When Pt replacing Si in β-trisilicon tetranitride (net spin 1 μB at charge -3 and 0 μB at charge -4) is calculated with r²SCAN + one-dimensional multiphonon theory with HSE06 coupling (remark: an unsure charge correction; the repulsion is overstated; depends on where the coupling is taken; such values missed their lab check badly, and real capture can be far faster), the direct non-radiative multiphonon capture cross-section for electrons at room temperature, defect initially in charge state -3 is 8.6e-23 cm². We ran r²SCAN + one-dimensional multiphonon theory with HSE06 coupling on a N vacancy in sinoite (disilicon dinitride oxide) (net spin 0 μB at charge -1 and 1 μB at charge -2) (remark: such values missed their lab check badly, and real capture can be far faster) and found that its direct non-radiative multiphonon capture cross-section for electrons at room temperature, defect initially in charge state -1 is 8.1e-20 cm².